1. CsCrP₂O₂Se₅ in P1, no. 1: r²SCAN+rVV10 electron effective mass m* 3.40 m0
2. CaGeVO₅ in C2/c, no. 15: r²SCAN+U energy offset ΔE to the next same-spin valence band 0.00 eV
3. La₃AuC in P2₁/m, no. 11: r2SCAN ε″ (interband, 0.5 eV) 60, ε″ (interband, 0.75 eV) 44, ε″ (interband, 1 eV) 28, ε″ (interband, 1.25 eV) 19, ε″ (interband, 1.5 eV) 17, ε″ (interband, 2 eV) 14
4. CaMg₅Ag₆ in Immm, no. 71: r2SCAN atomic volume 19.2 Å3/atom